{"compound": "a single Si adatom on bare TiN(111), ending in Ti", "method": "rev-vdW-DF2", "remark": "the program warned about an electronic state", "distance to the closest Ti atom at the transition state for the easiest surface hop [Å]": 2.45, "saddle-point height over the outermost atom of the clean surface, lowest-energy hopping path [Å]": 1.90, "q_Bader at the saddle point of the easiest hop [e]": -0.94, "size of the adatom's Hirshfeld spin moment at the activated state of the easiest hop [μ_B]": 0.01}